Within r2SCAN+rVV10, K3Tl2AgCl6 (C2/m) is found to have a mean electron effective mass of 0.67 electron masses.
C22H18N4O4 (P-1) was studied in r2SCAN+rVV10, where its mean electron effective mass equals 3.00 electron masses.
Within r2SCAN+U, RbW3Cl9 (P-3) is found to have a mean electron effective mass of 20.00 electron masses.
RuC3O3Br2 (C2/m) was studied in r2SCAN+rVV10, where its mean electron effective mass equals 5.10 electron masses.
CaCl2·4H2O (P21/c) was studied in r2SCAN+rVV10, where its mean electron effective mass equals 0.48 electron masses.
Within r2SCAN+rVV10, RbEuBi (P4/nmm) is found to have a mean electron effective mass of 0.31 electron masses.
C14H12Br2CoO6 (C2/c) was studied in r2SCAN+rVV10, where its mean electron effective mass equals 4.50 electron masses.
Within r2SCAN, Li2LaAlH8 (P-1) is found to have a mean electron effective mass of 0.56 electron masses.
Within r2SCAN+U, NiP2TeO8 (P-1) is found to have a mean electron effective mass of 13.00 electron masses.
Within r2SCAN+rVV10, CsCrNpS4 (P-1) is found to have a mean electron effective mass of 1.30 electron masses.
Sn(SO3)2 (tin(IV) sulfite) (P21/c) was studied in r2SCAN, where its mean electron effective mass equals 0.82 electron masses.
Within r2SCAN, Ba2IrO4 (P21/c) is found to have a mean electron effective mass of 47.00 electron masses.
Within r2SCAN+rVV10, C17H14FeO3 (P-1) is found to have a mean electron effective mass of 15.00 electron masses.
Within r2SCAN+U, Li2MnV(PO4)2 (P21/m) is found to have a mean electron effective mass of 0.61 electron masses.
Tb2DyYN4 (P2/m) was studied in r2SCAN, where its mean electron effective mass equals 0.19 electron masses.
Within r2SCAN, Rb4As2O7 (C2) is found to have a mean electron effective mass of 0.49 electron masses.
Within r2SCAN+rVV10, MgSe (magnesium selenide) (I4/m) is found to have a mean electron effective mass of 0.28 electron masses.
Within r2SCAN+rVV10, C6H5N5 (P-1) is found to have a mean electron effective mass of 4.00 electron masses.
AsO2 (arsenic dioxide) (P21/m) was studied in r2SCAN+rVV10, where its mean electron effective mass equals 0.77 electron masses.
Mn(SO4)F (P-1) was studied in r2SCAN+U, where its mean electron effective mass equals 5.10 electron masses.
Within r2SCAN, CsCaHF2 (P4/mmm) is found to have a mean electron effective mass of 0.81 electron masses.
Within r2SCAN+U, Ni2CoTi3(PO4)6 (P1) is found to have a mean electron effective mass of 26.00 electron masses.
Within r2SCAN+rVV10, Ga2Te3 (gallium(III) telluride) (Imm2) is found to have a mean electron effective mass of 0.26 electron masses. As measured, Ga2Te3 (α, cubic, F-43m) has an electron mass of 0.39 m_e.
Within r2SCAN, K2LuIO6 (Fm-3m) is found to have a mean electron effective mass of 0.43 electron masses.